At the hybrid DFT (HSE06) level, Mg2SeS [P-4m2] (3 + 3 superlattice) shows a theoretical band gap of 3.86 eV.

At the N12 level, Ge3Te4 [R-3m, no. 166] (remark: doubtful) shows a density of states within about 0.2 eV of the Fermi level of 0.553 states/eV per atom.

According to B3PW91, AgLuFr2I6 [Fm-3m, no. 225] has a theoretical band gap of 3.49 eV.

According to PET-MAD-S 1.6 (machine-learned potential), AgAuSn [F-43m] has a longitudinal speed of sound in a polycrystal of 2.927 km/s, a transverse speed of sound in a polycrystal of 0.843 km/s and an elastic Debye temperature of 101.8 K.

According to DFT-LDA, ordered Zn0.25Cd0.75S [I-42m, no. 121] (remark: doubtful: it includes the strain energy of another functional's geometry) has a formation energy of -0.72 eV/atom.

According to rev-vdW-DF2, Pt2TaS3Te3 [Cm, no. 8] has a theoretical band gap of 0.00 eV.

According to DFT (r2SCAN), TaMoW2 [Fm-3m] has a volume of 16.3 Å³/atom.

According to DFT (PBEsol), RbCu2AgTeSe [Cm] has a mean electron effective mass of 0.39 m_e.

According to DFT-LDA, MoOBr2I2 [C2/m, no. 12] (+1.5% biaxial strain parallel to (001), zero out-of-plane strain) has a density of states within about 0.2 eV of the Fermi level of 0.250 states/eV per atom, an energy relative to the unstrained cell of 5.585 meV/atom and a mean in-plane stress, positive in tension of 2.242 GPa.

According to hybrid DFT (HSE06), Al2InP2As [I-4m2, no. 119] (-1.2% uniaxial strain parallel to [110]) has a theoretical band gap of 2.08 eV.

At the DFT (r2SCAN) level, Ga4N3As [P3m1, no. 156] (-1.5% uniaxial strain parallel to [1-100]) shows a volume of 13.7 Å³/atom.

At the DFT (r2SCAN) level, RbKBaSrI6 [R3] shows a formation energy of -2.02 eV/atom.